Calculations on isolated Sn atom on a suspended pristine 1H-NbS2 monolayer (transition-state structure for through-plane migration across the sheet) with rev-vdW-DF2 yield a normal distance to the central plane of the 2D layer of 1.10 Å, a Bader partial charge of tin of 0.88 e, a Hirshfeld-partitioned spin magnetization on Sn of 0.00 Bohr magnetons, a N↑ − N↓ of 0 Bohr magnetons, a distance of closest approach between Sn and S atoms of 2.35 Å and a distance of closest approach between Sn and Nb atoms of 2.71 Å.
Calculations on isolated scandium atom on a free-standing hexagonal BN monolayer with a single boron vacancy (transition-state structure for through-plane migration across the sheet) with r2SCAN+rVV10 yield a normal distance to the central plane of the 2D layer of 0.12 Å, a Bader partial charge of scandium of 1.90 e, a Hirshfeld-partitioned spin magnetization on Sc of 0.00 Bohr magnetons, a N↑ − N↓ of 0 Bohr magnetons, a distance of closest approach between Sc and N atoms of 1.91 Å and a distance of closest approach between Sc and B atoms of 2.60 Å.
With r2SCAN+rVV10, we obtain for one Pd atom on free-standing monolayer h-BN with a four-atom hole (one N and its three neighbours) (where it lands) (remark: this method missed its lab check) a normal distance to the central plane of the 2D layer of 0.02 Å.
With r2SCAN+rVV10, we obtain for isolated Mo atom on a suspended pristine 1H-WSe2 monolayer (at its final position after adsorption) (remark: this method missed its lab check) a normal distance to the central plane of the 2D layer of 3.78 Å.
With r2SCAN+rVV10, we obtain for lone Ru adatom on a suspended 1H-MoS2 sheet, one layer thick, with a 21.8° tilt boundary of pentagons and heptagons with S-S bonds (transition-state structure for through-plane migration across the sheet) a normal distance to the central plane of the 2D layer of 0.74 Å, a Bader partial charge of ruthenium of 0.45 e, a Hirshfeld-partitioned spin magnetization on Ru of 0.92 Bohr magnetons, a N↑ − N↓ of 4 Bohr magnetons, a distance of closest approach between Ru and S atoms of 2.29 Å and a distance of closest approach between Ru and Mo atoms of 2.63 Å.
Calculations on single Au atom on unsupported 1H-phase MoS2 monolayer with one Mo atom removed (at its final position after adsorption) with r2SCAN+rVV10 (remark: this method missed its lab check) yield a normal distance to the central plane of the 2D layer of 0.59 Å.
With r2SCAN+rVV10, we obtain for a single Ru adatom on free-standing monolayer h-BN containing a B monovacancy with its 3 edge atoms substituted by O (at its final position after adsorption) (remark: this method missed its lab check) a normal distance to the central plane of the 2D layer of 1.83 Å.
Calculations on an Re adatom on suspended graphene with a double vacancy in which 4 of the edge carbons are substituted by O (most stable binding configuration) with r2SCAN+rVV10 (remark: a lower state that displaces an atom of the sheet isn't counted) yield a normal distance to the central plane of the 2D layer of 0.01 Å, a Bader partial charge of rhenium of 1.57 e, a Hirshfeld-partitioned spin magnetization on Re of 2.16 Bohr magnetons, a N↑ − N↓ of 3 Bohr magnetons, a distance of closest approach between Re and O atoms of 1.97 Å and a distance of closest approach between Re and C atoms of 2.01 Å.